[r2SCAN+U] AlCrSnO6 (space group P42nm), temperature: 600 K: cubic-to-harmonic force ratio in percent at classical thermal displacements = 21, four-phonon percentage of the total scattering rate of heat-carrying phonons = 7, wave-like tunneling share of κ_L in percent = 17
[r2SCAN+rVV10] HgCd2S3 (space group Cc), temperature: 300 K: cubic-to-harmonic force ratio in percent at classical thermal displacements = 25, four-phonon percentage of the total scattering rate of heat-carrying phonons = 31
[DFT-r2SCAN] BaTaF7 (space group P21/m), temperature: 300 K: cubic-to-harmonic force ratio in percent at classical thermal displacements = 16, four-phonon percentage of the total scattering rate of heat-carrying phonons = 35, wave-like tunneling share of κ_L in percent = 40
[DFT-r2SCAN] BaCa2Y6O12 (space group P-6), temperature: 600 K: cubic-to-harmonic force ratio in percent at classical thermal displacements = 22, four-phonon percentage of the total scattering rate of heat-carrying phonons = 12, wave-like tunneling share of κ_L in percent = 36
[r2SCAN+rVV10] RuOCl2 (space group Immm), temperature: 600 K (remark: These force constants put the top of the spectrum at 860 cm⁻¹, where frozen waves give 912, so the fit is doubtful): cubic-to-harmonic force ratio in percent at classical thermal displacements = 20, four-phonon percentage of the total scattering rate of heat-carrying phonons = 17, wave-like tunneling share of κ_L in percent = 1
[DFT-r2SCAN] Ba2InO3Br (space group P4/nmm), temperature: 300 K: cubic-to-harmonic force ratio in percent at classical thermal displacements = 18, four-phonon percentage of the total scattering rate of heat-carrying phonons = 21, wave-like tunneling share of κ_L in percent = 15
[DFT-r2SCAN] sibirskite (CaBO2(OH)), temperature: 300 K: cubic-to-harmonic force ratio in percent at classical thermal displacements = 15, four-phonon percentage of the total scattering rate of heat-carrying phonons = 19, wave-like tunneling share of κ_L in percent = 9
[DFT-r2SCAN] wurtz-stannite AgCd2GaS4, temperature: 300 K: cubic-to-harmonic force ratio in percent at classical thermal displacements = 23, four-phonon percentage of the total scattering rate of heat-carrying phonons = 25, wave-like tunneling share of κ_L in percent = 6
[r2SCAN+U] Mg2TaMoO6 (space group R3), temperature: 300 K: cubic-to-harmonic force ratio in percent at classical thermal displacements = 15, four-phonon percentage of the total scattering rate of heat-carrying phonons = 4, wave-like tunneling share of κ_L in percent = 4
[DFT-r2SCAN] Sr2TmSbO6 (space group P21/c), at 600 K: cubic-to-harmonic force ratio in percent at classical thermal displacements = 20, four-phonon percentage of the total scattering rate of heat-carrying phonons = 16, wave-like tunneling share of κ_L in percent = 27
[DFT-r2SCAN] SrAsO3 (space group P1), at 300 K: cubic-to-harmonic force ratio in percent at classical thermal displacements = 16, four-phonon percentage of the total scattering rate of heat-carrying phonons = 25, wave-like tunneling share of κ_L in percent = 27
[DFT-r2SCAN] taaffeite (Mg3BeAl8O16), temperature: 300 K: cubic-to-harmonic force ratio in percent at classical thermal displacements = 12, four-phonon percentage of the total scattering rate of heat-carrying phonons = 2, wave-like tunneling share of κ_L in percent = 4
[DFT-r2SCAN] Co (space group Fm-3m), at 300 K: cubic-to-harmonic force ratio in percent at classical thermal displacements = 16, four-phonon percentage of the total scattering rate of heat-carrying phonons = 20, wave-like tunneling share of κ_L in percent = 0.00
[DFT-r2SCAN] paracostibite CoSbS, temperature: 300 K: cubic-to-harmonic force ratio in percent at classical thermal displacements = 13, four-phonon percentage of the total scattering rate of heat-carrying phonons = 2, wave-like tunneling share of κ_L in percent = 1
[DFT-r2SCAN] LiBa2B5O10 (space group P21/m), temperature: 300 K: cubic-to-harmonic force ratio in percent at classical thermal displacements = 13, four-phonon percentage of the total scattering rate of heat-carrying phonons = 11, wave-like tunneling share of κ_L in percent = 13
[r2SCAN+rVV10] Cs2AgNbSe4 (space group Fddd), temperature: 300 K: cubic-to-harmonic force ratio in percent at classical thermal displacements = 22, four-phonon percentage of the total scattering rate of heat-carrying phonons = 19, wave-like tunneling share of κ_L in percent = 19